Simulation summary

We ran DD-PBE0 on HSE06 geometries on In on Ga's site next to a vacancy of Ga in beta-Ga2O3 in C2/m (charge -2, spin 1/2, on the Ga site with 4 O at a mean 1.84 Å and the Ga site with 6 O at a mean 2.00 Å, about Cs symmetry, nucleus: Ga with 4 O at 1.83 to 1.87 Å, 3.23 Å from the atom with the most spin, mean of 2 alike) (remark: the isotropic part lacks core polarization) and found that its isotropic ⁶⁹Ga hyperfine coupling a is -3.11 MHz and its axial ⁶⁹Ga hyperfine coupling b (A∥ = a + 2b) is 0.42 MHz.

When a P-on-N substitution complexed with a Mg-on-Ga substitution (P_N–Mg_Ga) in GaN (charge 0, spin 1/2, about C3v symmetry, nucleus: Ga with 4 N at 1.93 to 1.98 Å, 4.92 Å from the atom with the most spin, mean of 3 alike) is calculated with r2SCAN on HSE06 geometries (remark: rough, as it's sensitive to the k-mesh; the isotropic part lacks core polarization; in a test radical the isotropic part was over 25% off the all-electron value), the isotropic ⁶⁹Ga hyperfine coupling a is -8.11 MHz and the axial ⁶⁹Ga hyperfine coupling b (A∥ = a + 2b) is 3.20 MHz.

When the aqueous cleavage of the Zn-O bond of Zn(OH)(H2O)2-OGa(OH)2(H2O) (a cluster model of an oxide of In, Ga, Zn or Sn, such as IGZO or ITO) by H3PO4 (3 further explicit waters, etchant at 1 mol/L, a path on which the metal first binds the new group) is calculated with LC-ωPBE-D3(BJ)/SMD//B3LYP-D4 (remark: this method missed its lab check; the metal has fewer neighbors than in many solids, so may react far more easily than its film; the metal may hold too few waters; ωB97M-V's barriers on metals are below measured ones; forms with a further bridge, which can be much lower, were left out), the Gibbs energy barrier at 25 °C (largest rise from the reactants or any minimum reached first) is 23.2 kJ/mol and the log10 of the Eyring rate per bond in s⁻¹ (25 °C, 1 mol/L of etchant) is 8.7.

When gaseous SiI(NMe2) (name: (dimethylamido)iodosilicon) is calculated with G0W0@ωB97X-D3(BJ)//ωB97X-D3(BJ) (remark: not checked against measurements), the binding energy of occupied level 12 (counted from the highest, with levels of like energy grouped) is 21.0 eV, the binding energy of occupied level 13 (counted from the highest, with levels of like energy grouped) is 21.1 eV, the binding energy of occupied level 14 (counted from the highest, with levels of like energy grouped) is 23.5 eV and the binding energy of occupied level 15 (counted from the highest, with levels of like energy grouped) is 28.4 eV.

When a Cl interstitial complexed with a substitutional Sn atom (Clᵢ–Sn_Si) in Si (net spin moment: 0 μB for charge +1, 1 μB for charge 0) is calculated with HISS (remark: the pair isn't bound at some charges; such values missed their lab check), the vertical photoionization energy (electron release from charge 0) is 0.30 eV and the vertical emission energy if radiative (hole capture at charge 0) is 1.12 eV.

When an F atom (bonded to 2 Zn of the surface) of reacted XeF2 (split into FXe (on O) and F (on Zn)) on fluorinated w-ZnO(101̄0), 11.9 F nm⁻² (0.75 nm⁻² coverage) is calculated with r2SCAN ΔSCF on r2SCAN+rVV10 geometries (remark: its lab check passed, but had no case like this; the surface is metastable, as it has a lower form; other products may be lower), the core-level F 1s binding energy (from the vacuum level of the adsorbate-free surface, calibrated to one measured line) is 690.76 eV.

We ran r2SCAN+rVV10 on the reaction Si-O + HBr → Si-Br + H-O of one molecule with one Si-O bond in fluorinated silicate glass (SiOF) containing 7 at.% F (Si₃₆F₈O₆₈ cell) (at one 1.59 Å bond picked as typical, with the attacked Si bonded to 1 F and 3 O, and the leaving O to 2 Si at an angle of 153° to the bond) (remark: this method missed its lab check on reaction energies; the glass is a bond-switching model; the attacked bond doesn't fully break) and found that its reaction energy (from the free gas and the empty glass, negative if favourable) is 1.15 eV.

When interstitial H (charge 0; as H on metal; nearest metals Zn at 1.9 Å, Ga at 1.9 Å, Ga at 2.2 Å, Ga at 2.9 Å and Zn at 2.9 Å) in amorphous gallium zinc oxide with an atomic Ga:Zn ratio of 5:1 is calculated with HSE06 (remark: not checked against measurements; a learned potential made the glass), the energy relative to the mean of the two neighbouring charge states (positive if this form is never stable, counting only the hydride at -1) is 2.31 eV.

We ran ωB97M-V/C-PCM//B3LYP-D4 on the aqueous cleavage of the Ge-H bond of GeH2(GeH3)-H (a cluster model of germanium) by acid hydrolysis with H3O⁺ (3 more waters included explicitly, 1 mol dm⁻³ etchant, proceeds directly with no adduct) (remark: this method missed its lab check; the change with temperature is unreliable; ωB97M-V's barriers for Ge and SiGe are far above those from measured etch rates) and found that its log10 of the Eyring rate per bond in s⁻¹ (80 °C, 1 mol/L of etchant) is -10.9 and its log10 of the Eyring rate per bond in s⁻¹ (160 °C, 1 mol/L of etchant) is -8.1.

We ran PBEsol on the A step, running along a close-packed direction and exposing a square microfacet, on Ti-terminated (111) terraces of TiN in Fm3̄m (unreconstructed single-layer step, vicinal (223) surface, terrace width 12.0 Å, most stable edge termination in PBEsol at mid-range chemical potentials, lowest-coordinated atom 3-fold N, excess of 1.3 N atoms per period relative to bulk plus terraces, for the 5-fold coordinated Ti atom (cutoff 2.53 Å)) and found that its outward displacement from the bulk site (normal to the vicinal surface) is 0.07 Å, its mean change in its bond lengths from the bulk is -2.4 % and its centre of its occupied d states (relative to the Fermi level) is -3.36 eV.

When an unsupported (110) nanosheet of 4 cation layers taken from the Pbcn polymorph of SnO₂ (isostructural with α-PbO₂) (top and bottom surfaces each with 2 HF added per 39 Å², Miller indices of the 4.7 × 5.7 × 5.2 Å cell) is calculated with r2SCAN+rVV10 (remark: not checked against measurements), the surface energy (mean of both faces, relative to the crystal and free HF at 0 K) is -0.3 J/m², the energy relative to the bulk rutile (P42/mnm) phase and free HF at 0 K is -52.4 meV per cation, the energy of the crystal that it was cut from relative to the bulk rutile (P42/mnm) phase is 41.3 meV per cation and the energy change from the bare film (per HF taken up, negative if favorable) is -2.453 eV.

We ran r2SCAN on a Ga atom (bonded to 4 O; 3.91 Å from the defect) at interstitial H (charge -1; as H on metal; nearest metals Ga at 1.5 Å, Ga at 2.6 Å, Ga at 2.7 Å, In at 2.8 Å and Ga at 3.1 Å) in amorphous indium gallium oxide with an atomic In:Ga ratio of 1:5 (remark: not checked against measurements; a learned potential made the glass; usually not the lowest form at this charge; includes a lasting rearrangement of the glass; without the cell's charged background, about 0.2 eV higher per unit of positive charge; with the core hole its sign may differ) and found that its initial-state Ga 1s binding-energy shift (relative to its element's mean in the defect-free film) is 0.16 eV and its initial-state Ga 1s binding-energy shift (relative to the same atom without the defect) is 0.03 eV.